DFT results

rev-vdW-DF2//r2SCAN+rVV10 predicts that the etch step (*Ge)SiCl3 + HCl(g) → *GeH + SiCl4(g) (HCl breaking the last Si-Ge back bond; once the site has reacted with 2 Cl2; Ge in place of two of the site's Si neighbours) on Si(100)-(2×1), with one Cl on each dimer atom (1.18 nm² cell) (remark: not checked against measurements; includes the strain of a crowded layer; other bonds change too) has a reaction energy (from the separated reactants to the separated products) of -2.43 eV, a reaction energy (from the separated reactants to the adsorbed products, before desorption) of -2.76 eV and a desorption energy of the gaseous product of 0.33 eV. rev-vdW-DF2 predicts that an ordered monolayer of the phosphonic acid C10H6F17O3P (R-PO(OH)2 → RPO3H* + ½ H2, R = 1H,1H,2H,2H-perfluorodecyl) on bare (110)-oriented tungsten surface (3.54 molecules per nm², 1 per cell) (remark: this kind of calculation missed its lab check) has a monolayer thickness (from the uncoated surface's top atom to the molecules', not counting H) of 15.7 Å. r²SCAN gives an O atom (bonded to 2 In, 1 Ga and 1 Zn; to 1 In, 1 Ga and 1 Zn without the defect; 3.31 Å from the defect) at interstitial H (charge -1; as a hydroxyl; nearest metals Zn at 2.5 Å, In at 2.7 Å, Zn at 2.7 Å, In at 3.0 Å and Ga at 3.1 Å) in amorphous In-Ga-Zn oxide (In:Ga:Zn = 2:2:1) (remark: such values missed their lab check; a learned potential made the glass; metals trap two of the electrons, and in HSE06 such forms are almost never as stable as charge +1; the sign means little, as η is near 1) a quadrupole coupling C_Q of ¹⁷O of 3.73 MHz and a field-gradient asymmetry η of 0.92. HSE predicts that a defect pair of a F interstitial and a N-on-C substitution in 4H-CSi (4H polytype, charge +1, spin 1/2, on the quasi-cubic site of C, about Cs symmetry, nucleus: N with 3 Si at 1.79 to 1.91 Å and 1 F at 1.95 Å, part of the defect and with the most spin) (remark: this charge is never the stable one) has an isotropic ¹⁴N hyperfine coupling a of 34.2 MHz, an axial ¹⁴N hyperfine coupling b (A∥ = a + 2b) of 35.5 MHz, a quadrupole coupling eQVzz/h of ¹⁴N of 2.73 MHz, a field-gradient asymmetry η of 0.05, a net spin on the atom (in its Voronoi cell) of 0.649 electrons and a net s spin on the atom (in its PAW sphere) of 0.021 electrons. transition-state theory on rev-vdW-DF2//r2SCAN+rVV10 gives the reaction CHO2* + H* → H2 + CO2* at a full inhibitor layer of HCOOH (bound by HCOOH + OH* → CHO2* + H2O; 4.5 per nm²) on amorphous Al2O3 film surface with an areal OH density of 7.2/nm² (1.11 nm² cell) (remark: r2SCAN+rVV10 missed its lab check on layers' densities and losses; one patch of a glass that a learned potential made; the initial surface has a lower form; the slab has a lower form; with estimated vibrations) a log10 of the rate constant of the forward reaction in s⁻¹ (250 °C) of -3.2. r2SCAN+rVV10//rev-vdW-DF2 predicts that the elementary step MoCl4* + B* → MoCl3* + BCl* on Mo(110) (remark: the same calculation in rev-vdW-DF2 missed its lab check; further bonds break past the saddle; the top lies below the separated reactants or products) has an activation barrier from the separately adsorbed reactants of 1.10 eV. LAK on r2SCAN geometries predicts that an O atom (bonded to 3 Ga at 1.83 to 1.98 Å) (the higher in coupling of 2 such) in Ga2O3 (amorphous) (defect-free, quenched sample 1) (remark: such values missed their lab check; a learned potential made the glass) has a quadrupole coupling C_Q of ¹⁷O of 5.63 MHz. ωB97M(2)//PBE0-D3(BJ) gives the gas-phase reaction GaH2(nPr) → GaH + C3H8 (remark: not checked against measurements) a reaction enthalpy at 298 K of 46.2 kJ/mol.